Calculated properties

## gaseous Rh(acac), name: (acetylacetonato)rhodium
ωB97M-V without VV10//ωB97X-D3(BJ) results
remark: not checked against measurements; a ground state's spin is unsure; spin-contaminated
mean static electronic polarizability: 15.6 Å³

## silicon-I, complex of a zinc substitutional and a carbon substitutional, net charge -1, electron spin 1/2, roughly Cs local symmetry
r2SCAN on HSE06 geometries results
net spin on all the C atoms: 0.01 electrons
net spin on all the Si atoms: 0.89 electrons
net spin on all the Zn atoms: 0.11 electrons

## perovskite BaTiO3 with 1 Sc for Ti and 1 Ta for Ti in 8 formula units, lowest arrangement found, stress-free, space group Cm, pseudocubic axes a ≤ b ≤ c, single domain at 0 K and fixed strain
LDA results
remark: the same calculation in r2SCAN+rVV10 missed its lab check; the cell is polar, so this may be a frozen ferroelectric's response
mean static permittivity: 67.9
static permittivity along a: 82.9
static permittivity along b: 82.9
static permittivity along c: 38.0

## beta-gallium(III) oxide, arsenic replacing oxygen, O site (CN = 3, 2 tetrahedral Ga neighbors), Q = +1, w/o free-carrier scattering, defect conc. 1E20/cm3
r2SCAN + T-matrix and Boltzmann transport results
remark: this method missed its lab check on dopants that give free carriers; the longest shear waves are probably too slow
mean phonon-defect scattering rate from the mass change alone (1 THz): 0.058 ns⁻¹